| Crystal | Symmetry | Functional | Remark | Formation energy [eV per atom] | observed |
|---|---|---|---|---|---|
| InZnTi4O2 | P-6m2 | MACE-MPA-0 (machine-learned potential) | - | -1.36 | - |
| Zn3Cd2NiO6 | R3 | DFT-HSE06 | - | -1.28 | - |
| Pt3YGe | P4mm | PET-MAD-S 1.6 (machine-learned potential) | - | -0.97 | - |
| Pt3SnS8 | C2/m | DFT (LDA) | doubtful: it includes the strain energy of another functional's geometry | -0.53 | - |
| ScAl4AgSe8 | R3m | SCAN+rVV10 | - | -1.01 | - |
| NiPdSb | F-43m | DFT (LDA) | - | -0.23 | - |
| PtSn2S3Se3 | P3m1 | HSE06+D3(BJ) | - | -0.50 | - |
| Ga3TeSe2 | Cm | rVV10 | - | -0.47 | - |
| ordered Cd0.25Zn0.75Te | Pm | DFT-PBEsol | - | -0.38 | - |
| Be2Nb | P6/mmm | MS-B86bl | - | -0.19 | Be2Nb (Fd-3m): formation enthalpy = -14.6 kcal/mol, or -0.211 eV/atom (298 K) |
| Mo2WO8 | P-3m1 | DFT-HSE06 | doubtful: it includes the strain energy of another functional's geometry | -1.86 | - |
| GaKPH | P3m1 | DFT (LDA) | - | -0.50 | - |